Simulation summary

[PBE+D3(BJ)] InGa2AlS6 [R3]: formation energy = -0.83 eV per atom
[GGA-PBE] Ba3ZrTi2O9 [P4/mmm, #123] (remark: doubtful: it includes the strain energy of another functional's geometry): formation energy = -3.13 eV per atom
[MACE-MPA-0 (machine-learned potential)] EuSnO2Cl2 [P4mm, #99]: formation energy = -1.94 eV per atom
[rSCAN] AgLiS [Cmcm, #63] (remark: doubtful: it includes the strain energy of another functional's geometry): formation energy = -0.74 eV per atom
[r²SCAN] PbZnS2 [R-3m, #166] (remark: doubtful: it includes the strain energy of another functional's geometry): formation energy = -0.60 eV per atom
[revPBE] YLaN2 [P4/mmm, #123] (remark: doubtful: it includes the strain energy of another functional's geometry): formation energy = -1.28 eV per atom
[r²SCAN] KBiTi2O6 [Fm-3m, #225]: formation energy = -2.56 eV per atom
[LDA] YRh2Ge2 [I4/mmm]: formation energy = -0.94 eV per atom
[GGA-PBEsol] SnO (tin monoxide), 2D sheet (remark: doubtful: it includes the strain energy of another functional's geometry): formation energy = -1.23 eV per atom
[GGA-PBEsol] Sr2HfZrO6 [P4/mmm]: formation energy = -3.40 eV per atom
[revTPSS] PbCdSe2 [R-3m, #166] (remark: doubtful: it includes the strain energy of another functional's geometry): formation energy = -0.52 eV per atom
[GGA-PBE] SiPb [I-4m2, #119] (remark: doubtful: it includes the strain energy of another functional's geometry): formation energy = 0.58 eV per atom